{"formula": "Mg2HgZn2Te5", "sg": "Imm2", "xc": "PBEsol", "transverse speed of sound in a polycrystal [km/s]": 1.714, "elastic Debye temperature [K]": 181.7}
{"formula": "BaPd2Ga", "sg": "P63/mmc", "case": "(10-10) surface, 3.8 Å film", "xc": "HSE06", "density of states within about 0.2 eV of the Fermi level [states/eV per atom]": 0.455}
{"formula": "trigonal Sr3TiAl2O9", "sg": "P-3m1", "case": "neutral Sr-site vacancy (site 1 of 2), 45-atom supercell, referenced to the pure elements", "xc": "MACE-MPA-0 (machine-learned potential)", "formation energy [eV]": 8.41}
{"formula": "Cd3Hg2S5", "sg": "Imm2", "case": "(010) surface, 10.3 Å film", "xc": "PBEsol", "surface energy [J/m2]": 0.25}
{"formula": "hexagonal Sc3Rh2PdGa3", "sg": "P-62m", "case": "(10-10) surface plane, slab thickness = 6.2 Å", "xc": "r2SCAN", "surface energy [J/m2]": 1.76}
{"formula": "hexagonal Ta4ZnGaC2", "sg": "P-6m2", "xc": "HSE06", "density of states within about 0.2 eV of the Fermi level [states/eV per atom]": 0.291}
{"formula": "tetragonal MgPt5Zn4", "sg": "P4/mmm", "xc": "SCAN+rVV10", "remark": "doubtful: it includes the strain energy of another functional's geometry", "formation energy [eV/atom]": -0.71}
{"formula": "monoclinic In4AsP3S8Se8", "sg": "C2", "xc": "r2SCAN", "formation energy [eV/atom]": -0.40}
{"formula": "tetragonal Ba2Au4Ga3Sn", "sg": "P-4m2", "case": "neutral Ga-site vacancy (4-fold site), supercell size: 30 atoms", "xc": "PBEsol", "density of states within about 0.4 eV of the Fermi level [states/eV per atom]": 0.494}
{"formula": "monoclinic PtAg5", "sg": "Pm", "xc": "PET-OMAD-S (machine-learned potential)", "volume [Å³/atom]": 16.3}
{"formula": "monoclinic Y3Sc4AlN8", "sg": "P2", "case": "neutral N-site vacancy (next to 1 Al, 2 Sc and 3 Y), 32-atom supercell, referenced to the pure elements", "xc": "WC", "remark": "doubtful: it includes the strain energy of another functional's geometry", "formation energy [eV]": 3.65}
{"formula": "ZrNi4Cu", "sg": "F-43m", "case": "neutral Ni-on-Cu antisite, 24-atom cell", "xc": "HSE06", "density of states within about 0.4 eV of the Fermi level [states/eV per atom]": 0.423}